Computed values

compound & space group & method & Rashba contribution to the spin texture at the conduction band edge (r2SCAN) [%] & valley splitting energy at the top of the valence band with the r2SCAN meta-GGA [meV] \\
\hline
SiSe2 & P21/c & r2SCAN with spin-orbit coupling & 0.00 & 0.000 \\